First-principles data

LAK on r²SCAN geometries gives an O atom (bonded to 3 In and 1 Zn; 3.71 Å from the defect) at an O vacancy (charge +2; the missing O was bonded to 2 Ga and 3 Zn; nearest metals Zn at 2.1 Å, Ga at 2.2 Å, Zn at 2.4 Å, Zn at 2.4 Å and Ga at 2.8 Å) in low-density a-InGaZnO₄ (ρ = 5.53 g/cm³) (remark: such values missed their lab check; a learned potential made the glass; includes a lasting rearrangement of the glass; the sign means little, as η is near 1) a ¹⁷O quadrupolar coupling constant C_Q of 3.07 MHz.